With r2SCAN with HSE06 band edges, we obtain for a Cl atom occupying a S lattice site in SrS3 in P-421m (crystallographic site 4e, x/a = 0.18, y/b = 0.68, z/c = 0.47) a charge-state transition level (−/0) referenced to the VBM of 1.32 eV and a charge-state transition level (−/0) under the CBM of 1.27 eV.
With HSE, we obtain for a defect pair of an As atom occupying a Si lattice site and a N atom occupying an O lattice site in quartz (SiO2) in P3221 (remark: the host may rearrange around As_Si–N_O(-2)) a charge-state transition level (2−/0) referenced to the VBM of 5.99 eV and a charge-state transition level (2−/0) under the CBM of 1.80 eV.